{"formula": "Cr2Rh5", "sg": "C2/c, no. 15", "xc": "r2SCAN meta-GGA", "theoretical band gap [eV]": 0.00}
{"formula": "Ti6CSb2", "sg": "Fm-3m", "case": "(111) surface, 19.1 Å film", "xc": "HSE06 hybrid DFT", "theoretical band gap [eV]": 0.00}
{"formula": "HfPdCu(110) surface", "sg": "I4mm, no. 107", "case": "film 7.1 angstroms in thickness", "xc": "HSE06 hybrid DFT", "theoretical band gap [eV]": 0.00}
{"formula": "BaPdGe3", "case": "(100) thin film, t ≈ 9 Å, outermost Pd atoms replaced with Pt", "xc": "HSE06 hybrid DFT", "theoretical band gap [eV]": 0.00}
{"formula": "SrPt2CuSi2", "case": "(10-10) thin film, ~11 Å thick, indexed on the ordered crystal's axes, outermost Pt replaced by Co", "xc": "r2SCAN meta-GGA", "theoretical band gap [eV]": 0.00}
{"formula": "LaGa3Al(100) surface", "sg": "I4mm, no. 107", "case": "film 9.0 angstroms in thickness", "xc": "r2SCAN meta-GGA", "theoretical band gap [eV]": 0.00}
{"formula": "BaYPt2(110) surface", "sg": "P4/mmm, no. 123", "case": "film 5.0 angstroms in thickness", "xc": "HSE06 hybrid DFT", "theoretical band gap [eV]": 0.00}
{"formula": "Si2CGe(010) surface", "sg": "Cm, no. 8", "case": "film 10.0 angstroms in thickness", "xc": "vdW-DF3-opt2", "theoretical band gap [eV]": 0.49}